DFT results

Q: What does DFT-LDA give for Ba2HFI2 (P-4m2, no. 115) (under uniaxial strain of +1.6% in the [110] direction, other dimensions fixed)?
A: The energy difference ΔE with respect to the unstrained lattice is 1.344 meV/atom and the uniaxial stress (+ tensile, − compressive) is 1.155 GPa.

Q: What does DFT (r2SCAN) give for Ga2AlB3N2P4 (Cm, no. 8) (under biaxial strain of +1.5% in the (001) plane) (remark: without LO-TO splitting)?
A: The highest optical phonon frequency at Γ is 895 cm-1.

Task: estimate the DFT (r2SCAN) result for Cd4HgS3Te2 (R3m, no. 160) (remark: without LO-TO splitting).
Answer: highest optical phonon frequency at Γ 284 cm-1

Q: What does HSE06+D3 give for SeS2 (P1) (remark: without LO-TO splitting)?
A: The highest optical phonon frequency at Γ is 488 cm-1.

Q: What does hybrid DFT (HSE06) give for ordered PdAl0.5Ga0.5 (P4/mmm, no. 123)?
A: The heat of formation is -0.90 eV atom⁻¹.

Task: estimate the DFT (PBEsol) result for Ti4CuGa (I422).
Answer: elastic stiffness coefficient c33 174.7 GPa, elastic stiffness coefficient c44 40.48 GPa, directionally averaged bare plasma frequency 2.612 eV, intraband plasma frequency ω_p (E ∥ ab) 2.062 eV, c-axis Drude plasma frequency 3.460 eV and ρ × λ (directional average) 14.80 10⁻¹⁶ Ω m²

Q: What does SevenNet-0+D3(BJ) (machine-learned potential) give for BaHfN2O8 (C2/m, no. 12)?
A: The compression modulus is 53 GPa.

Task: estimate the DFT (PBEsol) result for HfTa3Rh4 (Cm) (+1.6% biaxial strain in the (001) plane).
Answer: volume per atom 16.2 A^3/atom